LiCu3In2 (P63/mmc)
functional: PW91
remark: doubtful: it includes the strain energy of another functional's geometry
energy relative to the P-3m1 ordering: -8.528 meV per atom

cesium copper indium chloride (Cs2CuInCl6) (Fm-3m)
functional: DFT (PBE)
D_calc: 3.930 g/cm3
mean nearest-neighbor separation: 2.795 angstrom
cell parameter a: 10.35 angstrom
average nearest-neighbor distance at the 6-coordinate Cu site: 2.576 angstrom

PtPdSi2 (Pmn21)
functional: DFT (PBE)
volume per atom: 15 Å3/atom

lutetium iron silicide (Lu3Fe2Si3) (Cmcm)
functional: DFT (PBE)
volume per atom: 17 Å3/atom